According to LDA, the (10-10) surface of Ca2MgS3 [P-3m1] (10.1 Å film) has an ionization potential of 5.26 eV. At the HSE06 level, the (100) surface of Ag2GeO3 [Cmc21] (9.7 Å film) shows an ionization potential of 6.57 eV. At the SCAN level, the (100) surface of Pb5CdS6 [C2/m] (10.1 Å film) shows an ionization potential of 5.54 eV. According to PBEsol, Te_P in a sheet of RhPCl2 (on 1 of 9 sublattice sites) (remark: doubtful: the cell isn't fully relaxed) has an ionization potential of 5.51 eV. At the WC level, a (0 1 0)-oriented surface of Ca6S5 [C2/m] (slab thickness = 11.9 Å) shows an ionization potential of 3.24 eV. At the r2SCAN+D3(BJ)-ATM level, a free-standing 2D crystal of InGeS3 [C2/m] (2 monolayers) shows an ionization potential of 5.86 eV. According to LAK, neutral Se_Mo (site 1 of 2) in a sheet of WMo2Se6 (simulation box of 27 atoms) has an ionization potential of 4.86 eV. According to mTASK, a free-standing 2D crystal of MgMn2O8 [P-3m1] (2 monolayers) has an ionization potential of 8.86 eV. According to r2SCAN, a (0 1 0)-oriented surface of AgCoF4 [Cmmm] (slab thickness = 14.5 Å) (remark: not the ground state) has an ionization potential of 7.25 eV. According to r2SCAN, a (0 1 0)-oriented surface of Pb2HgO2Cl2 [C2/m] (slab thickness = 5.8 Å) has an ionization potential of 6.02 eV. At the PBEsol level, the (110) surface of Tl5BiTe4 [C2/m] (8.8 Å film) shows an ionization potential of 4.53 eV. According to HSEsol, a (11-20)-oriented surface of YTlSeTe [P-6m2] (slab thickness = 10.5 Å) has an ionization potential of 4.67 eV. At the HISS level, a thin film exposing the (11-20) face of Gd2O3 (≈7 Å thick, Gd → La substitution at the outermost Gd sites) shows an ionization potential of 4.96 eV. At the HSE06 level, a (11-20)-oriented surface of KCuTe [P-6m2] (slab thickness = 11.0 Å) shows an ionization potential of 4.44 eV. At the r2SCAN level, a thin film exposing the (10-10) face of YbAuSb (≈8 Å thick, Au → Cu substitution at the outermost Au sites) (remark: 4f levels left out) shows an ionization potential of 4.42 eV. At the r2SCAN+D3(BJ) level, a free-standing 2D crystal of ZrSHBr [R3m] (4 monolayers) (remark: doubtful) shows an ionization potential of 6.99 eV.